TiP-type ZrP, Sb_P defect (site 1 of 2), 1 in 16 | r2SCAN+rVV10 | near-Fermi-level density of states (DOS, window half-width ≈ 0.4 eV): 0.329 states/eV per atom
Zr5CoPb3 (space group P63/mcm, no. 193), Au_Co defect, 1 in 4 | BEEF-vdW | near-Fermi-level density of states (DOS, window half-width ≈ 0.4 eV): 0.856 states/eV per atom | DOS spin polarization near EF: 0.53 % | cell spin magnetic moment: 1.752 Bohr magnetons | maximum site-projected spin moment: 0.623 Bohr magnetons
C15 NbCr2 (space group Fd-3m), Ge substituting for Cr, 1 in 16 | MS1 | near-Fermi-level density of states (DOS, window half-width ≈ 0.4 eV): 0.885 states/eV per atom
HfNi6Si4 (space group P-6m2, no. 187), neutral V_Ni defect (11-fold site), 33-atom cell | r2SCAN+rVV10 (remark: doubtful: the average over energy may be far from the value at the Fermi level itself, and can even change the other way) | near-Fermi-level density of states (DOS, window half-width ≈ 0.4 eV): 0.463 states/eV per atom
Sc2Ru12P7 (space group P-6), Cl substituting for P (7-fold site), 1 in 14 | r2SCAN meta-GGA | near-Fermi-level density of states (DOS, window half-width ≈ 0.4 eV): 0.402 states/eV per atom
Ti3Pt (space group Pm-3n), Mo substituting for Ti, 1 in 24 | r2SCAN+SOC | near-Fermi-level density of states (DOS, window half-width ≈ 0.4 eV): 1.078 states/eV per atom
TiCoSi (space group P-62m), Cd substituting for Ti, 1 in 9 | r2SCAN+SOC (remark: doubtful: the average over energy may be far from the value at the Fermi level itself, and can even change the other way) | near-Fermi-level density of states (DOS, window half-width ≈ 0.4 eV): 0.646 states/eV per atom
Sr2YRh4Sb3 (space group P-4m2), neutral Sr interstitial, 30-atom cell | HSE06 hybrid DFT (remark: doubtful: the average over energy may be far from the value at the Fermi level itself, and can even change the other way) | near-Fermi-level density of states (DOS, window half-width ≈ 0.4 eV): 0.417 states/eV per atom
Ta3Au (space group P4/mmm, no. 123), neutral V_Au defect, 32-atom cell | AM05 | near-Fermi-level density of states (DOS, window half-width ≈ 0.4 eV): 0.894 states/eV per atom
Sn3TiTe8 (space group R-3m, no. 166) | rev-vdW-DF2 | near-Fermi-level density of states (DOS, window half-width ≈ 0.4 eV): 0.679 states/eV per atom
G-phase Ti6Ni7Al16, neutral V_Al defect (12-fold site), 29-atom cell | r2SCAN meta-GGA | near-Fermi-level density of states (DOS, window half-width ≈ 0.4 eV): 0.426 states/eV per atom
D011 NiAl3, Si_Ni defect, 1 in 8 | r2SCAN meta-GGA | near-Fermi-level density of states (DOS, window half-width ≈ 0.4 eV): 0.251 states/eV per atom
La2AgSi3 (space group Fmmm, no. 69), Ba_La defect (next to 4 Ag and 8 Si), 1 in 8 | AM05 | near-Fermi-level density of states (DOS, window half-width ≈ 0.4 eV): 0.453 states/eV per atom
MgHf2C (space group R-3m, no. 166), N_C defect, 1 in 13 | MVS | near-Fermi-level density of states (DOS, window half-width ≈ 0.4 eV): 0.377 states/eV per atom
ScAgGa (space group P63/mmc, no. 194), Ta_Sc defect, 1 in 12 | HISS | near-Fermi-level density of states (DOS, window half-width ≈ 0.4 eV): 0.310 states/eV per atom
Y2Pd3RhGe4 (space group P-4m2) | optB88-vdW | near-Fermi-level density of states (DOS, window half-width ≈ 0.4 eV): 0.505 states/eV per atom
TiMo3Se2Te6 (space group P3m1, no. 156), neutral V_Te defect (site 3 of 6), 36-atom cell | r2SCAN+rVV10 | near-Fermi-level density of states (DOS, window half-width ≈ 0.4 eV): 0.327 states/eV per atom
Zr3PdCu2Al3 (space group P31m), neutral Zr-on-Al antisite, 27-atom cell | rVV10 | near-Fermi-level density of states (DOS, window half-width ≈ 0.4 eV): 0.649 states/eV per atom
Sc4BBrCl4 (space group C2/m, no. 12), neutral V_Sc defect (next to 1 B and 5 Cl), 30-atom cell | r2SCAN+SOC | near-Fermi-level density of states (DOS, window half-width ≈ 0.4 eV): 0.294 states/eV per atom
PtPd3Al3Si (space group R3, no. 146), Ga_Pt defect, 1 in 4 | r2SCAN meta-GGA | near-Fermi-level density of states (DOS, window half-width ≈ 0.4 eV): 0.258 states/eV per atom
Zr5TaAsN5 (space group Cm, no. 8), close pair | DFT-LDA | near-Fermi-level density of states (DOS, window half-width ≈ 0.4 eV): 0.350 states/eV per atom
ZrSe3, 2D form | DFT-LDA | near-Fermi-level density of states (DOS, window half-width ≈ 0.4 eV): 0.160 states/eV per atom
ScHf3Al8 (space group Cm, no. 8), Ga_Al defect (site 2 of 4), 1 in 24 | r2SCAN+SOC | near-Fermi-level density of states (DOS, window half-width ≈ 0.4 eV): 0.329 states/eV per atom
Fe8Al (space group I4/mmm, no. 139), Pt_Fe defect (next to 1 Al and 13 Fe), 1 in 24 | r2SCAN+rVV10 | near-Fermi-level density of states (DOS, window half-width ≈ 0.4 eV): 0.668 states/eV per atom | DOS spin polarization near EF: -47.93 % | cell spin magnetic moment: 59.59 Bohr magnetons | maximum site-projected spin moment: 2.791 Bohr magnetons
MoAl4 (space group Cm, no. 8), Sn_Mo defect (10-fold site), 1 in 6 | HISS | near-Fermi-level density of states (DOS, window half-width ≈ 0.4 eV): 0.161 states/eV per atom
La2Rh3Ni (space group R-3m, no. 166) | TM | near-Fermi-level density of states (DOS, window half-width ≈ 0.4 eV): 0.651 states/eV per atom
Sr5Ge2Sb (space group Fmmm, no. 69), neutral V_Sr defect (14-fold site), 32-atom cell | vdW-DF2 | near-Fermi-level density of states (DOS, window half-width ≈ 0.4 eV): 0.470 states/eV per atom
Pt4S2Se5Te (space group P3m1, no. 156) | MGGAC | near-Fermi-level density of states (DOS, window half-width ≈ 0.4 eV): 0.220 states/eV per atom
CoRhCu2Al4 (space group Cmm2) | DFT-LDA | near-Fermi-level density of states (DOS, window half-width ≈ 0.4 eV): 0.140 states/eV per atom
MgY4Zn2Al (space group R-3m, no. 166), La_Y defect (14-fold site), 1 in 16 | r2SCAN-L | near-Fermi-level density of states (DOS, window half-width ≈ 0.4 eV): 0.829 states/eV per atom
TaMoCuAl8 (space group Cm, no. 8), neutral V_Al defect (next to 8 Al, 1 Mo and 3 Ta), 33-atom cell | GGA-PBEsol | near-Fermi-level density of states (DOS, window half-width ≈ 0.4 eV): 0.325 states/eV per atom
Sr3Au3Al2 (space group P21/m, no. 11), Cu_Au defect (8-fold site), 1 in 12 | r2SCAN meta-GGA | near-Fermi-level density of states (DOS, window half-width ≈ 0.4 eV): 0.559 states/eV per atom